First-principles data

Compound & Symmetry & Case & Theory & Result \\
\hline
VB & Pnma & - & DFT (r2SCAN) & net magnetic moment μ 0.00 Bohr magnetons per atom \\
Ag2ZnGeTe4 & I-4 & temperature: 600, carriers: electrons, doping: 19 & AMSET, without screening, in r2SCAN with spin-orbit coupling & n-type Seebeck coefficient S (10¹⁹ cm⁻³, 600 K, AMSET) -227 μV K⁻¹ \\
ordered ScMg$_{0.75}$Zn$_{0.25}$ & P4/mmm & - & r2SCAN, with independent particles & imaginary part of the film's refractive index at 365 nm 1.99; refractive index n of the film at 365 nm 1.44 \\
Fe$_5$Co$_4$ & I4/mmm & - & DFT (r2SCAN) & atomic volume 11.5 Å³ per atom \\
defect chalcopyrite CdAl$_2$Te$_4$ & - & - & PBEsol, with the gap widened to HSE06's & ion-clamped dielectric constant (E$_g$ increased to the HSE06 value) 7.0; static dielectric constant with the band gap corrected to the HSE06 value 9.7 \\
niningerite (MgS) & - & temperature: 300 & Boltzmann equation in the hybrid HSE06 & mean phonon thermal conductivity at 300 K from Boltzmann transport with the HSE06 hybrid functional 15.74 W m-1 K-1; κ$_L$ along the lowest-κ direction at 300 K (HSE06, BTE) 15.74 W m-1 K-1; anisotropy factor κ$_{lat}$(max)/κ$_{lat}$(min) at T = 300 K from the BTE with the HSE06 hybrid functional 1.00; mean ratio of phonon linewidth to phonon frequency at 300 K from the Boltzmann equation with HSE06 force constants 1.48 %; ratio of coherences' conductivity κ$_C$ to total lattice thermal conductivity at 300 K (Boltzmann equation, HSE06) 1.33 % \\
SrLa$_2$Ga$_6$ & P6/mmm & - & linear response in r2SCAN & λ$_e$-ph 0.71 \\
Ho4S3 & R-3m & - & linear response in r2SCAN & λ$_e$-ph 0.31 \\